DFT results

According to r2SCAN meta-GGA, low-density a-InGaZnO4 containing one V_O, ρ = 4.75 g cm⁻³ (168-atom sample no. 1) (remark: a learned potential made the glass; not checked against measurements; the RPA puts such levels lower in energy) has a (+2/0) charge transition level below the conduction band minimum, between the most stable site of each charge state of 0.03 eV.